Mn₂Gd₂O₇ in C2/m, -3.6% uniaxial strain along [100] / DFT (PBEsol) / lattice constant a 6.891 Å / lattice constant b 9.262 Å / lattice constant c 5.082 Å / density 5.615 g/cm³ / mean distance to the nearest neighbour 1.853 Å / shortest distance from Gd to its first shell of neighbours 2.250 Å